* CdHgS₂ [P-4m2, tetragonal]: Stillinger-Weber (force field) energy of mixing from CdS and HgS in the F-43m structure 0.052 meV/atom
* Cd₃HgS₄ [P-43m, cubic]: Stillinger-Weber (force field) energy of mixing from CdS and HgS in the F-43m structure 0.048 meV/atom